* Ba4SbTe2Cl in I4/mmm, tetragonal, in the Sr4SbTe2Cl lattice: r²SCAN+D4 computed smallest valence-to-conduction band gap at the same k-point 0.325 eV
* Sr2AlVO6 in Fm-3m: AM05 (remark: doubtful) electron effective mass m* 1.18 m₀
* InAl5P3Sb3 in P3m1, trigonal: DFT-PBEsol elastic stiffness constant C44 27.23 GPa, polycrystalline Poisson's ratio ν (Hill average) 0.287, Vickers hardness HV from an empirical formula 4.577 GPa, longitudinal wave velocity of the polycrystalline aggregate 5.122 km/s, transverse acoustic velocity vT in polycrystalline form 2.798 km/s, Debye temperature from elastic constants 316.5 K
* TaSi2 in Cmcm: DFT-r2SCAN crystallographic density Dx 8.796 g/cm^3, average nearest-neighbor distance 2.514 Å, lattice parameter a 3.536 Å, b lattice parameter 14.23 Å, lattice constant c 3.558 Å, average distance from the Ta site to its 10 nearest neighbors 2.707 Å; vs experiment: TaSi2 (P6222): density 9.1 g/cm³ (ceramic, 298 K)
* LaInF6 in Fm-3m, cubic: DFT-HSE06 bulk elastic modulus 75 GPa
* ordered SnS0.2Te0.8 in C2/m, monoclinic: AM05 computed bandgap 0.0 eV
* LiAg2BiCl6 in R3, rhombohedral: DFT-r2SCAN formation energy -1.1 eV atom⁻¹
* PtSTe in F-43m, cubic: HISS computed smallest valence-to-conduction band gap at the same k-point 1.750 eV
* RbNbCl6 in R-3, at 8 GPa: DFT-r2SCAN cell volume per atom 22 Å³/atom
* La2ZnPtO6 in R-3, rhombohedral: DFT-HSE06 cell volume per atom 13 Å³/atom
* Cs3Au2I in Immm, orthorhombic, -1% axial strain in the [001] direction: DFT-HSE06 distance from Cs to its farthest first-shell neighbor 3.866 Å, average lateral strain 0.327 %
* SrLuAuSTe2 in Cmcm, orthorhombic: PET-OMAD-S+D3(BJ) (machine-learned potential) frequency of the lowest Γ-point optical mode (negative values denote imaginary frequencies) 35.36 1/cm
* YGa4AlN6 in P3m1, trigonal: DFT (LDA) computed smallest valence-to-conduction band gap at the same k-point 1.981 eV
* NbRu5Al4 in P4/mmm, tetragonal: DFT-r2SCAN formation energy -0.7 eV atom⁻¹
* AlCl3 in R-3, rhombohedral, 1.5 GPa: vdW-DF2 frequency of the lowest Γ-point optical mode (negative values denote imaginary frequencies) 118.8 1/cm
* MgZr2Ta in Cmmm, orthorhombic: DFT-PBEsol cell volume per atom 21 Å³/atom
* RbAsCl3F in P1, triclinic, ε_biax = -3% in the (001) plane: WC computed bandgap 3.6 eV
* Rb2YSbTe4 in P2/m: DFT-HSE06 computed smallest valence-to-conduction band gap at the same k-point 1.785 eV
* Zn3SnS4 in I-42m, tetragonal: DFT-PBEsol (remark: doubtful: the cell is unstable against strain in DFT) elastic stiffness constant C11 82.53 GPa, elastic stiffness constant C12 57.48 GPa, elastic stiffness constant C13 56.93 GPa, elastic stiffness constant C33 73.12 GPa, elastic stiffness constant C44 -33.43 GPa
* MgBe4CdTe6 in P3, trigonal: DFT-HSE06 computed bandgap 2.9 eV
* Pb3ZnSe2Te2 in R-3m, on the lattice of Pb3CdSe2Te2: DFT-r2SCAN computed bandgap 0.4 eV
* Pd4InGaAl4 in C2/m, monoclinic, 3 GPa: DFT-r2SCAN lattice parameter a 12.70 Å, b lattice parameter 4.270 Å, lattice constant c 7.441 Å, crystallographic density Dx 7.287 g/cm^3, average nearest-neighbor distance 2.501 Å, shortest Al nearest-neighbour distance 2.472 Å
* NiAg5 in Cmmm, orthorhombic: DFT-r2SCAN frequency of the lowest Γ-point optical mode (negative values denote imaginary frequencies) 93.35 1/cm
* LaYMo2N6 in Amm2, orthorhombic: r²SCAN+rVV10 (remark: doubtful: it includes the strain energy of another functional's geometry) formation energy -1.2 eV atom⁻¹